dissociation of adsorbed C2H4 into CH2CH* and H* on Si-terminated TaSi2(10-12) was studied in harmonic transition-state theory on optB88-vdW//rev-vdW-DF2 (remark: the same calculation in rev-vdW-DF2 missed its lab check on barriers), where its base-10 logarithm of the forward reaction rate constant in s⁻¹ at 200 °C equals 6.5, its base-10 logarithm of the forward reaction rate constant in s⁻¹ at 300 °C equals 7.7, its base-10 logarithm of the forward reaction rate constant in s⁻¹ at 400 °C equals 8.5, its log10 of the reverse reaction rate per site in s⁻¹ at unit coverages and 300 °C equals 6.3 and its log10 of the reactive sticking probability at 300 °C equals -1.2.